{"compound": "Si–O bond breaking in SiF₃-OZr(OH)₃ (a cluster representing zirconium silicate) via H₃O⁺-assisted hydrolysis in water", "system": "explicit solvation by 3 further H2O, 1 mol dm⁻³ etchant, by an associative mechanism", "method": "ωB97M-V/SMD//B3LYP-D4", "remark": "this method missed its lab check; the metal has fewer neighbors than in many solids, so may react far more easily than its film; the metal may hold too few waters; forms with a further bridge, which can be much lower, were left out", "Gibbs free energy barrier at 25 °C (largest rise from the reactants or any preceding minimum) [kJ mol⁻¹]": 57.0, "log10 of the Eyring rate constant per bond (s⁻¹) at 25 °C and 1 M etchant": 2.8}
{"compound": "the aqueous cleavage of the Si-Si bond of Si(OH)3-SiF3 (a cluster model of silicon) by water", "system": "3 further explicit waters, in pure water, an alternative to the lowest path found, associative path", "method": "ωB97M-V/SMD//B3LYP-D4", "remark": "this method missed its lab check", "Gibbs free energy barrier at 25 °C (largest rise from the reactants or any preceding minimum) [kJ mol⁻¹]": 55.6}
{"compound": "the aqueous oxidation of the Si-Sb bond of SiH2(OH)-SbH2 (a cluster model of antimony-doped silicon) by ClO⁻", "system": "3 further explicit waters, etchant at 1 mol/L, an alternative to the lowest path found, multistep oxidation", "method": "LC-ωPBE-D3(BJ)/SMD//B3LYP-D4", "remark": "this method missed its lab check; only the oxidant's O transfer was searched, and its Cl transfer may be much faster", "Gibbs free energy barrier at 25 °C (largest rise from the reactants or any preceding minimum) [kJ mol⁻¹]": 47.1}
{"compound": "oxidation of the Si–H bond in the silicon cluster model Si(SiH₃)₃–H by HO₂⁻ in aqueous solution", "system": "with 6 more explicit water molecules and 1 mol dm⁻³ etchant, oxidation in more than one step, not the most favourable route found", "method": "PBE0-D3(BJ)/SMD//B3LYP-D4", "remark": "this method missed its lab check", "Gibbs free energy barrier at 25 °C (largest rise from the reactants or any preceding minimum) [kJ mol⁻¹]": 87.7}
{"compound": "Hf–O bond cleavage by HF in the hafnium silicate cluster model HfF₃-OSi(OH)₃ in aqueous solution", "system": "1 M etchant, 3 more waters treated explicitly, bond from the metal to the incoming group forms first", "method": "LC-ωPBE-D3(BJ)/SMD//B3LYP-D4", "remark": "this method missed its lab check; the metal has fewer neighbors than in many solids, so may react far more easily than its film; the metal may hold too few waters; ωB97M-V's barriers on metals are below measured ones; forms with a further bridge, which can be much lower, were left out", "Gibbs free energy barrier at 25 °C (largest rise from the reactants or any preceding minimum) [kJ mol⁻¹]": 34.5, "log10 of the Eyring rate constant per bond (s⁻¹) at 25 °C and 1 M etchant": 6.8}
{"compound": "hydrolysis of the Si–N bond in the SiCN cluster model SiF₃-N(CH₃)₂ by H2O in aqueous solution", "system": "3 additional explicit water molecules, pure water, associative pathway, not the lowest one found", "method": "PBE0-D3(BJ)/SMD//B3LYP-D4", "remark": "this method missed its lab check; a structure keeps a stray imaginary mode; ωB97M-V's Si-N barriers are far below those from measured etch rates", "Gibbs free energy barrier at 25 °C (largest rise from the reactants or any preceding minimum) [kJ mol⁻¹]": 52.3}
{"compound": "wet-etch step in which H₃PO₄ in water breaks the Si-O bond of the SiO₂ cluster model SiF₃-OSiH₃", "system": "1 further explicit water, etchant at 1 mol/L, a second alternative to the lowest path found, associative path", "method": "PBE0-D3(BJ)/SMD//B3LYP-D4", "remark": "this method missed its lab check", "Gibbs free energy barrier at 25 °C (largest rise from the reactants or any preceding minimum) [kJ mol⁻¹]": 60.6}
{"compound": "the aqueous cleavage of the Si-O bond of Si(OSiH3)(CH3)2-OSiH3 (a cluster model of a low-k organosilicate) by water (helped by NH3)", "system": "3 further explicit waters, etchant at 1 mol/L, associative path", "method": "LC-ωPBE-D3(BJ)/SMD//B3LYP-D4", "remark": "this method missed its lab check", "Gibbs free energy barrier at 25 °C (largest rise from the reactants or any preceding minimum) [kJ mol⁻¹]": 89.1, "log10 of the Eyring rate constant per bond (s⁻¹) at 25 °C and 1 M etchant": -2.8}
{"compound": "aqueous cleavage of the Si-O bond of Si(OSiH3)2(CH3)-OSiH3 (a cluster model of a low-k organosilicate) by water (helped by acetic acid)", "system": "1 M etchant, 3 more waters treated explicitly, associative channel, distinct from the lowest-lying path found", "method": "ωB97M-V/C-PCM//B3LYP-D4", "remark": "this method missed its lab check", "Gibbs free energy barrier at 25 °C (largest rise from the reactants or any preceding minimum) [kJ mol⁻¹]": 114.5}
{"compound": "aqueous cleavage of the Si-C bond of SiF₃-CH₂NH₂ (a cluster model of a low-k film, as made or after a plasma) by acid hydrolysis with H₃O⁺", "system": "explicit solvation by 3 further H2O, 1 mol dm⁻³ etchant, by an associative mechanism", "method": "LC-ωPBE-D3(BJ)/SMD//B3LYP-D4", "remark": "this method missed its lab check", "activation free energy at 25 °C (largest rise from the reactants or any earlier minimum, on or off the pathway) [kJ mol⁻¹]": 126.8, "log10 of the Eyring rate constant per bond (s⁻¹) at 25 °C and 1 M etchant": -9.4}
{"compound": "H₃PO₄-assisted hydrolysis of the Si–O bond in SiF₃-OHf(OH)₃ (hafnium silicate cluster model) in aqueous solution", "system": "1 M etchant, 3 more waters treated explicitly, associative channel, distinct from the lowest-lying path found", "method": "LC-ωPBE-D3(BJ)/SMD//B3LYP-D4", "remark": "this method missed its lab check; rough, as a constrained structure stands in for a saddle; the metal has fewer neighbors than in many solids, so may react far more easily than its film; the metal may hold too few waters; forms with a further bridge, which can be much lower, were left out", "Gibbs free energy barrier at 25 °C (largest rise from the reactants or any preceding minimum) [kJ mol⁻¹]": 54.4}
{"compound": "the aqueous cleavage of the Si-O bond of Si(CH2CH2CF3)(CH3)2-OSiH3 (a cluster model of a silylated oxide or low-k film) by acid hydrolysis with H3O⁺", "system": "3 further explicit waters, etchant at 1 mol/L, an alternative to the lowest path found, direct path with no adduct", "method": "r2SCAN-D4/SMD//B3LYP-D4", "remark": "this method missed its lab check; probably too high, as the hydronium must stay beside the bond", "Gibbs free energy barrier at 25 °C (largest rise from the reactants or any preceding minimum) [kJ mol⁻¹]": 115.2}
{"compound": "bond-breaking attack by aqueous F⁻, with NH₄⁺ present, on the Si–O bond of the low-k SiOCH model cluster Si(CH₃)₂(OH)–OSiH₃", "system": "3 more waters included explicitly, 1 mol dm⁻³ etchant with its components already associated, proceeds associatively", "method": "LC-ωPBE-D3(BJ)/SMD//B3LYP-D4", "remark": "this method missed its lab check", "Gibbs free energy barrier at 25 °C (largest rise from the reactants or any preceding minimum) [kJ mol⁻¹]": 81.1, "log₁₀(k_TST/s⁻¹) per bond (25 °C, [preassociated etchant] = 1 M)": -1.4}
{"compound": "the aqueous cleavage of the Si-Si bond of SiH2(NH2)-SiH3 (a cluster model of silicon-rich nitride) by HF2⁻", "system": "3 further explicit waters, etchant at 1 mol/L, associative path", "method": "PBE0-D3(BJ)/SMD//B3LYP-D4", "remark": "this method missed its lab check", "Gibbs free energy barrier at 25 °C (largest rise from the reactants or any preceding minimum) [kJ mol⁻¹]": 44.7, "log10 of the Eyring rate constant per bond (s⁻¹) at 25 °C and 1 M etchant": 5.0}
{"compound": "the aqueous cleavage of the Si-N bond of Si(NH2)2(OH)-NHSiH3 (a cluster model of silicon nitride) by H3PO4", "system": "3 further explicit waters, etchant at 1 mol/L, associative path", "method": "ωB97M-V/SMD//B3LYP-D4", "remark": "this method missed its lab check; probably overstates the barrier, as another protonated group would leave first; ωB97M-V's Si-N barriers are far below those from measured etch rates", "Gibbs free energy barrier at 25 °C (largest rise from the reactants or any preceding minimum) [kJ mol⁻¹]": 55.2}
{"compound": "aqueous oxidation of the Si-H bond of Si-H on the dimer of a nine-atom cage cut from Si(100) and capped with H (a cluster model of silicon) by H2O2 with F⁻", "system": "1 mol dm⁻³ preassociated etchant, 3 further water molecules treated explicitly, oxidation in more than one elementary step", "method": "ωB97M-V/SMD//B3LYP-D4", "remark": "this method missed its lab check", "Gibbs free energy barrier at 25 °C (largest rise from the reactants or any preceding minimum) [kJ mol⁻¹]": 130.8, "log₁₀(k_TST/s⁻¹) per bond (25 °C, [preassociated etchant] = 1 M)": -10.1}